DFT results

Within r2SCAN+rVV10, the reaction N-H* + HfCp(OMe)3 → N-Hf(OMe)3* + CpH (HfCp(OMe)3 = (cyclopentadienyl)trimethoxohafnium) on amorphous Si3N4 with 4.3 NH2 and 4.3 NH per nm² (1.16 nm² cell) (remark: its edge-sharing tetrahedra may be unusually reactive; one patch of a glass that a learned potential made; the slab has a lower form) is found to have an interatomic distance across the newly formed Hf–N bond in the relaxed product of 2.06 angstrom.
Within r2SCAN+rVV10, the reaction OH* + toluidine → C7H8N* + H2O (toluidine = p-toluidine) on a-HfO2 with an OH site density of 6.7 sites/nm² (1.19 nm² cell) (remark: one patch of a glass that a learned potential made) is found to have an interatomic distance across the newly formed Hf–N bond in the relaxed product of 2.13 angstrom.
The reaction O-HfCl3* + Me2NNH2 → O-HfCl2(NHNMe2)* + HCl (co-reactant's ligand exchange; following O-H* + HfCl4 → O-HfCl3* + HCl; the grafted Hf is bonded to one O and one OH of the surface) on OH-terminated α-cristobalite SiO2(101), 4.9 single SiOH/nm² (1.63 nm² cell) was studied in r2SCAN+rVV10, where its interatomic distance of the newly created Hf-N bond in the reaction product equals 1.99 angstrom.